Computed values

Within r2SCAN meta-GGA, the N_{O}–Ta_{Zr} complex in monoclinic zirconia (space group P21/c, #14) (charge 0, on the O site with 4 Zr at 2.15 to 2.27 Å, atom: O with 1 Ta at 1.98 Å and 2 Zr at 2.14 to 2.21 Å, 2.0 Å from the defect) is found to have a net Bader charge on O in the ground state of -1.27 e and a Δq_Bader(O) relative to the pristine bulk of 0.03 e.

A surface O atom (bonded to 2 Hf, and to Mo of the adsorbate; 0.1 Å below the adsorbate-free surface's top heavy atom) beside intact adsorbed MoF6 on HfO2(001) (monoclinic, hydroxylated, bridging OH at 7.6 nm⁻²) (0.95 nm⁻² coverage) was studied in r2SCAN on r2SCAN+rVV10 geometries (remark: at best metastable, as a reacted form is lower), where its net Bader charge of the oxygen atom in the ground state equals -1.10 e and its Bader charge on core-ionised O, counting the hole's positive charge equals -0.73 e.

A surface O atom (bonded to 5 La; 3.3 Å below the adsorbate-free surface's top heavy atom) beside reacted HCOOH (split into CHO2 (on La) and H (on O)) on La2O3(0001) (hexagonal, hydroxylated, 10.0 OH/nm²) (0.83 nm⁻² coverage) was studied in r2SCAN on r2SCAN+rVV10 geometries (remark: one of several forms of this termination; the surface is metastable, as it has a lower form; other products may be lower), where its net Bader charge of the oxygen atom in the ground state equals -1.41 e.